## α-cristobalite SiO2(101) with 4.9 single silanols per nm², Ge atom (in C10H28GeO2SbSi2; bonded to 2 O and Sb, and to O of the surface) of the adsorbed product of the step O-Ge(OEt)3* + Sb(SiMe3)3 → O-Ge(OEt)2(Sb(SiMe3)2)* + SiMe3(OEt) (earlier: Ge(OEt)4 binds at O-H and loses OEt as EtOH), coverage 0.61 per nm²
r2SCAN ΔSCF on r2SCAN+rVV10 geometries results
remark: not checked against measurements; a 3p hole stands in for the 3d one; the product may have lower forms
initial-state part of the Ge 3d5/2 shift (relative to Ge bonded to 4 O in gaseous Ge(OEt)4): 1.02 eV